{"formula": "niobium disulfide", "sg": "R3̄m", "case": "-1% uniaxial strain along [11-20]", "xc": "r2SCAN+D3(BJ)", "DOS within ~0.2 eV of EF [states/eV per atom]": 0.597, "mean Fermi speed [10⁵ m/s]": 4.456, "strain energy [meV atom⁻¹]": 0.852, "stress along the uniaxial loading direction (positive for tension) [GPa]": -1.423}
{"formula": "GaAl₂Cr₆B₆", "sg": "C2/m", "case": "+3% biaxial strain in the (100) plane", "xc": "PBEsol", "V/N [Å^3/atom]": 9.7}
{"formula": "SrBi2S4", "sg": "R3m", "case": "R3m order with 10% unlike pairs", "xc": "rev-vdW-DF2", "total energy minus that of the R3̄m configuration in which 40% of pairs are unlike [meV atom⁻¹]": 100.9}
{"formula": "Hf₆Sc₂AsP₃", "sg": "Amm2", "case": "on the lattice of Sc2Ti6AsP3", "xc": "r2SCAN", "average nearest-neighbor distance [Å]": 2.577, "mean first-shell distance ⟨R⟩ for the Hf site [Å]": 2.783}
{"formula": "W2Ru5Ni", "sg": "Amm2", "xc": "HSE12", "calculated bandgap energy [eV]": 0.00}
{"formula": "TlCdSbS", "sg": "R3m", "xc": "MACE-MPA-0 (machine-learned potential)", "lowest zone-center optical phonon frequency (negative if imaginary) [cm⁻¹]": 33.24}
{"formula": "WRuCu", "sg": "I4mm", "xc": "PBEsol", "DOS within ~0.2 eV of EF [states/eV per atom]": 0.937, "mean Fermi speed [10⁵ m/s]": 2.167}
{"formula": "Bi₂LaLi₂K", "sg": "P3̄m1", "xc": "HSE06", "calculated bandgap energy [eV]": 0.99}
{"formula": "YLuH2O2S2", "sg": "Pm", "case": "+2.4% biaxial strain in the (001) plane, other dimensions held", "xc": "HSE06", "electron band mass [m_0]": 1.45}
{"formula": "C₁₄H₁₀P₄", "sg": "P1̄", "xc": "TASK", "reciprocal of the direction-averaged inverse hole effective mass [m_0]": 1.921}
{"formula": "Zn₃BeSe₄", "sg": "P4̄3m", "case": "-1.5% uniaxial strain along [001]", "xc": "LDA", "reciprocal of the direction-averaged inverse hole effective mass [m_0]": 0.317}
{"formula": "Ag₈Si", "sg": "I4/mmm", "xc": "r2SCAN", "DOS within ~0.2 eV of EF [states/eV per atom]": 0.246}
{"formula": "Ga₂Rh₂ZrHfMg₂", "sg": "P4̄m2", "xc": "r2SCAN", "lattice parameter along the a axis [Å]": 4.551, "unit cell dimension c [Å]": 6.581, "D_calc [g/cc]": 8.085, "average nearest-neighbor distance [Å]": 2.794}
{"formula": "ordered Mg₀.₂₅Zn₀.₇₅S", "sg": "P4̄3m", "xc": "TASK", "electron band mass [m_0]": 0.26}
{"formula": "PbHfMg₂", "sg": "P4/mmm", "xc": "MACE-MPA-0 (machine-learned potential)", "lowest zone-center optical phonon frequency (negative if imaginary) [cm⁻¹]": 89.51}
{"formula": "ScSbTe", "sg": "P4/nmm", "xc": "r2SCAN", "V/N [Å^3/atom]": 25.5}